First-principles data

Within rev-vdW-DF2, NH3 on EtCp-precovered Ru(0001) (1.3 EtCp/nm²) (in-plane cell area 1.59 nm²) is found to have a net Bader charge on the adsorbate of 0.11 e, a work function change on adsorption of -0.34 eV and a highest harmonic wavenumber of the adsorbate of 3424 cm-1.